First-principles data

Task: estimate the GFN1-xTB (tight binding) result for B₄N₂PAs (P3m1).
Answer: elastic constant C33 601.6 GPa, elastic constant C44 131.9 GPa, Poisson's ratio (Hill average) 0.210, Vickers hardness (empirical estimate) 23.02 GPa, longitudinal speed of sound in a polycrystal 10.29 km/s and transverse speed of sound in a polycrystal 6.235 km/s

Q: What does HSE give for the scandium sulfide Sc₃S₂ (R-3m)?
A: The elastic constant C33 is 158.1 GPa, the elastic constant C44 is 60.46 GPa, the Poisson's ratio (Hill average) is 0.243, the longitudinal speed of sound in a polycrystal is 6.992 km/s, the transverse speed of sound in a polycrystal is 4.074 km/s and the elastic Debye temperature is 500.7 K.

Task: estimate the rVV10 result for SrPbCd₂O₂S₂ (P3m1).
Answer: elastic constant C33 86.06 GPa, elastic constant C44 21.58 GPa and Poisson's ratio (Hill average) 0.339

Task: estimate the GGA-PBEsol result for the hafnium titanium aluminum carbide Hf₃TiAl₂C₂ (P3m1).
Answer: elastic constant C33 267.3 GPa, elastic constant C44 108.7 GPa, Poisson's ratio (Hill average) 0.188, longitudinal speed of sound in a polycrystal 5.769 km/s, transverse speed of sound in a polycrystal 3.575 km/s and elastic Debye temperature 469.2 K

Task: estimate the GGA-PBEsol result for HfZrSbP (R3m).
Answer: elastic constant C33 212.0 GPa, elastic constant C44 117.2 GPa, Poisson's ratio (Hill average) 0.252, longitudinal speed of sound in a polycrystal 5.135 km/s, transverse speed of sound in a polycrystal 2.957 km/s and elastic Debye temperature 358.2 K

Q: What does GGA-PBEsol give for In₂Al₂PSb₃ (R3m)?
A: The elastic constant C33 is 102.5 GPa, the elastic constant C44 is 22.00 GPa, the Poisson's ratio (Hill average) is 0.298, the Vickers hardness (empirical estimate) is 3.651 GPa, the longitudinal speed of sound in a polycrystal is 4.181 km/s and the transverse speed of sound in a polycrystal is 2.244 km/s.

Q: What does GGA-PBEsol give for the Ca-Mg-La compound CaMg₃La₂ (P4/mmm)?
A: The elastic constant C33 is 44.62 GPa, the elastic constant C44 is 31.99 GPa, the Drude plasma energy (mean over directions) is 2.762 eV, the Drude plasma energy (in the basal plane) is 2.732 eV, the Drude plasma energy (along c) is 2.821 eV and the resistivity times mean free path, ρλ (mean over directions) is 21.94 10⁻¹⁶ Ω m².

Q: What does GGA-PBEsol give for the strontium zinc silver phosphide Sr₂ZnAgP₂ (P-6m2)?
A: The elastic constant C33 is 70.22 GPa, the elastic constant C44 is 32.78 GPa, the Drude plasma energy (mean over directions) is 3.243 eV, the Drude plasma energy (in the basal plane) is 3.863 eV, the Drude plasma energy (along c) is 1.310 eV and the resistivity times mean free path, ρλ (mean over directions) is 20.05 10⁻¹⁶ Ω m².

Q: What does HSE give for ScRh2NiB (P4/mmm)?
A: The elastic constant C33 is 361.9 GPa, the elastic constant C44 is 70.12 GPa, the Poisson's ratio (Hill average) is 0.295, the longitudinal speed of sound in a polycrystal is 6.385 km/s, the transverse speed of sound in a polycrystal is 3.445 km/s and the elastic Debye temperature is 488.7 K.

Task: estimate the GGA-PBEsol result for the Zr-Co-In compound Zr₆CoIn₂ (P-62m).
Answer: elastic constant C33 165.6 GPa, elastic constant C44 43.25 GPa, Poisson's ratio (Hill average) 0.319, longitudinal speed of sound in a polycrystal 4.755 km/s, transverse speed of sound in a polycrystal 2.451 km/s and elastic Debye temperature 297.3 K

Q: What does GGA-PBEsol give for the strontium iridium nickel boride SrIrNiB₂ (I-4m2)?
A: The elastic constant C33 is 132.4 GPa, the elastic constant C44 is 55.02 GPa, the Poisson's ratio (Hill average) is 0.206, the longitudinal speed of sound in a polycrystal is 4.896 km/s, the transverse speed of sound in a polycrystal is 2.980 km/s and the elastic Debye temperature is 401.7 K.

Task: estimate the GGA-PBEsol result for LiSr2CuO4 (P4/mmm).
Answer: elastic constant C33 185.2 GPa, elastic constant C44 50.01 GPa, Poisson's ratio (Hill average) 0.264, longitudinal speed of sound in a polycrystal 5.988 km/s, transverse speed of sound in a polycrystal 3.391 km/s and elastic Debye temperature 477.9 K

Task: estimate the HSE result for ZrNbSi₂Sb₂ (P4mm).
Answer: elastic constant C33 264.0 GPa, elastic constant C44 114.3 GPa, Poisson's ratio (Hill average) 0.191, longitudinal speed of sound in a polycrystal 6.188 km/s, transverse speed of sound in a polycrystal 3.825 km/s and elastic Debye temperature 470.9 K

Q: What does r²SCAN give for the Mn-Fe-Ni compound MnFe₂Ni (I4/mmm) (remark: doubtful: it relaxed to a cell whose proportions differ from the given one's by over 8%)?
A: The elastic constant C33 is 217.9 GPa, the elastic constant C44 is 83.77 GPa and the largest spin moment on one atom is 3.535 μB.

Task: estimate the HSE result for Rh5Zn (P4/mmm).
Answer: elastic constant C33 332.4 GPa, elastic constant C44 147.0 GPa, Poisson's ratio (Hill average) 0.278, longitudinal speed of sound in a polycrystal 5.897 km/s, transverse speed of sound in a polycrystal 3.271 km/s and elastic Debye temperature 455.2 K

Task: estimate the rVV10 result for Hf3Te5Se (R3).
Answer: elastic constant C33 38.40 GPa, elastic constant C44 12.60 GPa and Poisson's ratio (Hill average) 0.225